[r²SCAN] MgTiO3 (P-1): elastic constant (C24) = -6.2 GPa, elastic constant (C25) = -12.5 GPa, elastic constant (C26) = 34.3 GPa, elastic constant (C34) = -2.9 GPa, elastic constant (C35) = 1.6 GPa, elastic constant (C36) = 7.1 GPa